Simulation summary

* Co1 Ti4 Zn3 (space group P4/mmm, No. 123), neutral vacant Co site (VCo), 32-atom cell, μi = μi(pure element): PBEsol defect formation enthalpy ΔHf 1.73 eV
* Al1 As2 Ga4 Sb3 (space group Cm, No. 8), neutral Al on the Ga site (AlGa) (next to 4 Sb), 30-atom cell, μi = μi(pure element): BEEF-vdW (remark: doubtful: it includes the strain energy of another functional's geometry) defect formation enthalpy ΔHf 0.04 eV